First-principles data

Li2PtZnGa2 (P-3m1)
functional: DFT-r2SCAN
modulus of elasticity in shear: 41 GPa
Young modulus: 107 GPa

LiMgRhAl (F-43m)
functional: DFT-r2SCAN
ΔH_f: -0.6 eV/atom

Bi2SnS4 (R-3m)
functional: DFT-r2SCAN
average volume per atom: 27 Å³/atom

K2Cu3Se3 (P-62m)
functional: DFT-r2SCAN
density ρ: 3.89 g cm⁻³
signed distance to the hull of all other phases (positive above): 73 meV/atom
atomisation energy per atom: 3.28 eV/atom
density of states at the Fermi level: 0.22 per eV per atom